{"formula": "PtSSe", "sg": "P3m1, #156", "case": "neutral S antisite on the Se site (S_Se) (site 2 of 4), 36-atom cell", "xc": "LDA", "density of states within about 0.4 eV of the Fermi level [states/eV per atom]": 0.168}
{"formula": "Ca2Mg2CuP3", "sg": "P63/mmc, #194", "case": "neutral Mg antisite on the Cu site (Mg_Cu), 48-atom cell", "xc": "PBEsol+D3", "calculated gap between filled and empty levels [eV]": 0.000}
{"formula": "Cs2Rh2Se3S", "sg": "Cm, #8", "xc": "M05", "calculated band gap [eV]": 2.65}
{"formula": "CsKNaP", "sg": "P-3m1", "xc": "PBEsol+D3(BJ)", "calculated smallest direct gap [eV]": 0.370}
{"formula": "CaIn3Bi2(110) slab", "sg": "C2/c, #15", "case": "11.2 Å film", "xc": "GGA-PBEsol", "work function [eV]": 4.11}
{"formula": "Sr2Ca3Bi2O2", "sg": "P-4m2, #115", "xc": "SevenNet-0 (machine-learned potential)", "volume [Å³ per atom]": 26.9}
{"formula": "AgAsS", "sg": "Pnma", "case": "(001) surface, 5.9 Å film", "xc": "LDA", "remark": "doubtful: it includes the strain energy of another functional's geometry", "surface energy [J/m²]": 0.79}
{"formula": "Ra2PdO3", "sg": "Immm", "case": "neutral O vacancy (next to 1 Pd), 30-atom cell, from the pure elements", "xc": "GGA-PBEsol", "formation energy [eV]": 3.40}
{"formula": "YZrCo2", "sg": "P4/mmm, #123", "xc": "r²SCAN", "net magnetic moment [μB per atom]": 0.33}
{"formula": "Hf5MoFe4(110) slab", "sg": "P4/mmm, #123", "case": "4.4 Å film", "xc": "r²SCAN", "work function [eV]": 3.97}
{"formula": "TiNiSb", "sg": "F-43m, #216", "case": "Ni-site Co (Co_Ni), 1 in 8", "xc": "LDA", "density of states within about 0.4 eV of the Fermi level [states/eV per atom]": 1.282}
{"formula": "Cs2ThCl6(111) slab", "sg": "Fm-3m, #225", "case": "12.3 Å film", "xc": "r²SCAN", "electron affinity [eV]": 2.05}
{"formula": "CuMoO4-III", "xc": "rVV10", "remark": "not the ground state", "largest spin moment on one atom [μB]": 0.605}
{"formula": "Sc5BiTe4(010) slab", "sg": "Immm, #71", "case": "11.7 Å film", "xc": "LDA", "remark": "doubtful: it includes the strain energy of another functional's geometry", "surface energy [J/m²]": 0.54}
{"formula": "Mg4Pd2Ag3", "sg": "P-3m1", "case": "(10-10) surface, 3.9 Å film", "xc": "GGA-PBEsol", "remark": "doubtful", "work function [eV]": 3.62}
{"formula": "Sn8Ge7Si", "sg": "P3m1", "case": "neutral Sn vacancy (site 4 of 8), 48-atom cell", "xc": "r²SCAN", "mean outward shift of the defect site's first shell of neighbours [Å]": -0.584, "largest shift of a host atom [Å]": 0.614}